Computed values

Formula & Symmetry & System & experimental value & Theory & Remark & Result \\
\hline
InScO3 & P3m1 & - & - & SevenNet-l3i5 (machine-learned potential) & - & lowest optical phonon at the zone centre (negative if imaginary) 124.3 cm⁻¹ \\
Ge4Si & Imma & - & - & GGA-PBEsol & - & longest distance from Si to its first shell of neighbours 2.413 Å \\
SrCa$_2$F$_6$ & I4/mmm & - & - & r²SCAN+D3(BJ) & doubtful & hole mass (harmonic mean over directions) 2.119 m_e \\
SrCaFe$_2$Bi$_4$ & P4mm & - & - & rSCAN & not the ground state & net magnetic moment 0.8 μB per atom \\
Hf$_2$Zr$_2$C$_3$N & R-3m & biaxial ε$_∥$ = -1%, (0001) plane & - & r²SCAN & - & strain normal to the (0001) plane 0.500 % \\
In$_6$P$_5$As & R3 & - & - & SevenNet-0 (machine-learned potential) & - & shear modulus (Hill average) 27.01 GPa; Young's modulus (Hill average) 69.63 GPa; elastic constant C11 95.23 GPa; elastic constant C12 39.91 GPa; elastic constant C13 34.75 GPa; elastic constant C33 86.41 GPa \\
Pt$_2$Ni$_2$GeSi$_3$ & Pm & - & - & PET-OMat-S (machine-learned potential) & - & lowest optical phonon at the zone centre (negative if imaginary) 73.96 cm⁻¹ \\
CdZnGa$_4$O$_8$ & C2/m & - & - & SevenNet-0 (machine-learned potential) & - & formation energy -1.6 eV per atom \\
AuCl & P6$_3$/mmc & - & AuCl (I41/amd): density = 7.6 g/cm³ & GGA-PBE & - & density 6.269 g/cm³; mean distance to the nearest neighbour 2.479 Å; mean distance from the Au site to its 4 nearest neighbours 2.823 Å \\
ScAl$_2$B$_2$N$_5$ & R3m & - & - & PET-OMat-S (machine-learned potential) & - & volume 10 Å³ per atom \\
NbReS$_2$Te$_2$ & P-6m2 & - & - & PBE+D3(BJ) & - & density of states within about 0.2 eV of the Fermi level 0.551 states/eV per atom \\
HfZrGe2O8 & I-4 & -1% uniaxial strain along [110] & - & HSE06@PBE & - & calculated smallest direct gap 6.064 eV \\
Ba$_3$ZrRu$_2$O$_9$ & P4/mmm & - & - & MACE-MPA-0 (machine-learned potential) & - & bulk modulus 156 GPa \\
AlB$_7$N$_8$ & Cm & biaxial ε$_∥$ = +3%, (001) plane & - & PBE0@PBE & - & calculated band gap 5.8 eV \\
Ga$_2$SeS & P-6m2 & +2% [1-100] uniaxial strain, lateral dimensions fixed & - & PBE+D3(BJ) & - & mean distance to the nearest neighbour 2.423 Å; shortest distance from S to its first shell of neighbours 2.387 Å; longest distance from S to its first shell of neighbours 2.400 Å \\
MoSi$_3$C$_4$ & P3m1 & +4.5% shear deformation between [11-20] and [1-100] & - & PET-OMat-S (machine-learned potential) & - & energy relative to the unstrained cell 8.877 meV/atom; shear stress 5.835 GPa \\